Simulation summary

V2PdCu (P4/mmm), +1.5% shear strain between [001] and [110] by SCAN -> D(E) averaged from about 0.2 eV below to about 0.2 eV above E_F 0.802 states/eV per atom, Fermi-surface average of v_F 3.401 10⁵ m/s, strain energy per atom 1.237 meV/atom, τ_shear 1.927 GPa
Pt4Mg2B (Cmmm, No. 65), ε_biax = -3% in the (001) plane, all other strains zero by HSE06 hybrid DFT (remark: doubtful: differences from other cells or methods may come from unequal k-meshes, smearings or other settings) -> D(E) averaged from about 0.2 eV below to about 0.2 eV above E_F 0.215 states/eV per atom
Co2Se3 (P21/m, No. 11) by r2SCAN meta-GGA -> D(E) averaged from about 0.2 eV below to about 0.2 eV above E_F 0.364 states/eV per atom
Ti2MoC2 (P-6m2) by GGA-PBEsol -> D(E) averaged from about 0.2 eV below to about 0.2 eV above E_F 0.425 states/eV per atom
Au3Ni4Co (Cmmm, No. 65) by r2SCAN meta-GGA -> D(E) averaged from about 0.2 eV below to about 0.2 eV above E_F 1.099 states/eV per atom, near-E_F spin polarization -73.75 %, maximum local spin moment 2.155 μB
AuAg2Sn4 (C2/m), +3% biaxial strain in the (001) plane by DFT-LDA -> D(E) averaged from about 0.2 eV below to about 0.2 eV above E_F 0.429 states/eV per atom
HfTe (P4/nmm, No. 129), biaxial ε_∥ = +1.2%, (001) plane by HSE06+D3(BJ) (remark: doubtful: it relaxed to a cell whose proportions differ from the given one's by over 8%) -> D(E) averaged from about 0.2 eV below to about 0.2 eV above E_F 0.331 states/eV per atom, Fermi-surface average of v_F 3.618 10⁵ m/s, strain energy per atom 3.490 meV/atom, mean in-plane normal stress in the tension-positive convention 2.440 GPa
HfZrAg4 (Immm) by GGA-PBEsol -> D(E) averaged from about 0.2 eV below to about 0.2 eV above E_F 0.635 states/eV per atom